First-principles data

According to MACE-MPA-0 (machine-learned potential), cubic TiMgF6 (Fm-3m, no. 225) (remark: without LO-TO splitting) has a maximum zone-center phonon frequency (no LO-TO splitting) of 652 cm-1.